First-principles data

Within HSE06+D3(BJ), neutral Zr on the Sn site (site 3 of 4) in ZrSn4S4Se6 (P3m1, no. 156) (45-site supercell, all Δμ = 0 relative to the elemental phases) (remark: doubtful: it includes the strain energy of another functional's geometry) is found to have an energy of formation of -2.6 eV.

Within HSE06 hybrid DFT, the (10-10) surface of RbBS2 (R-3c) (7.6 Å film) is found to have a conduction band minimum below the vacuum level of 1.5 eV.

Within evGW0@r2SCAN, a two-dimensional crystal of ordered InTe0.5Se0.5 (P6_3mc, no. 186) (number of layers: 1) is found to have a calculated energy gap of 2.7 eV.

Within DFT-LDA, a (0 0 1) slab of manganese disilicide (MnSi2) (I4/mmm, no. 139) (11.0 Å thick film) (remark: doubtful: it includes the strain energy of another functional's geometry) is found to have an E_surf of 2.3 J/m².

Within r2SCAN+rVV10, La3Ag2Al7 (R-3m) is found to have a density of states within about 0.4 eV of the Fermi energy of 0.376 states/eV per atom.

Within r2SCAN+D3(BJ), a neutral W vacancy (site 2 of 3) in W3VS5Se3 (P3m1) (36-atom cell) is found to have a mean radial shift ⟨Δr⟩ of the defect's first neighbours (negative if inward) of 0.031 Å and a maximum host-atom displacement of 0.321 Å.

Within r2SCAN+D3(BJ)-ATM, neutral Ag on the Se site in Ba2Ag2SeTeF2 (P4mm, no. 99) (calculated in a cell of 32 atoms) (remark: doubtful) is found to have a net spin magnetisation per cell of 1 Bohr magnetons.

Within SevenNet-l3i5 (machine-learned potential), Al substituting for Zn in Mg5Zn3 (P63/mcm) (1 in 12) is found to have a ΔE_sub of 0.2 eV.

Se replacing S in niobium(II) sulfide (NbS) (P-6m2, no. 187) (doped with 5.56% selenium) was studied in r2SCAN+SOC, where its density of states within about 0.4 eV of the Fermi energy equals 0.583 states/eV per atom.

Within r2SCAN meta-GGA, Ti3PN (Cmcm, no. 63) is found to have a volume of 13 Å3/atom.

Mn2Co3Ge (P-3m1) was studied in PET-OMat-S (machine-learned potential), where its volume equals 12 Å3/atom.

Within DFT (PBEsol), a (1 0 1) slab of U2N2Te (I4/mmm, no. 139) (7.3 Å thick film) is found to have a density of states within about 0.2 eV of the Fermi energy of 1.765 states/eV per atom, a spin polarization near the Fermi level of 99.47 % and a largest on-site spin moment of 1.541 Bohr magnetons.

A neutral Au interstitial in Au2Ag (I41/amd) (24-atom cell, Au-rich) was studied in DFT (PBEsol), where its energy of formation equals 4.6 eV.

Within rMS-RPBEl, a (1 0 1) slab of Fe8Si (I4/mmm, no. 139) (9.3 Å thick film) is found to have a vacuum work function of 4.0 eV.

Within HSE06 hybrid DFT, ordered InP0.75Sb0.25 (Pmm2, no. 25) is found to have a calculated widest band gap in the vicinity of the Fermi level of 0.568 eV and a calculated HOMO-LUMO energy gap ΔE_HL of 0.568 eV.

Zn replacing Mg in chalcopyrite magnesium germanium diarsenide (sublattice concentration 1/8) was studied in HSE06 hybrid DFT, where its ΔE_sub equals 0.6 eV.